Computed values

formula, method, remark, ΔrE for separately adsorbed species [eV]
the reaction CH3C(CH2)CH3* → CH3C(CH)CH3* + H* on Ru(10-11), optB88-vdW//rev-vdW-DF2, not checked against measurements, -0.33
CHNC(a) → HCN(a) + C(a) on the molybdenum (111) surface, RPBE//rev-vdW-DF2, not checked against measurements, -0.36